First-principles data

crystal	system	method	remark	defect-induced change in the 4f binding energy of one hafnium atom 2.7 Å from the center of the defect (initial-state model, relative to the perfect crystal) [eV]	defect-induced change in the 4f binding energy of one hafnium atom 3.1 Å from the center of the defect (initial-state model, relative to the perfect crystal) [eV]
monoclinic HfO$_2$	substitutional F on the O site complexed with substitutional Ba on the Hf site (F$_\text{O}$–Ba$_\text{Hf}$), charge -1, on the O site with 3 Hf at 2.04 to 2.14 Å	r2SCAN	such values missed their lab check, which had only other elements; the frozen core may make Hf's shifts 10 to 20% too large	0.04	0.10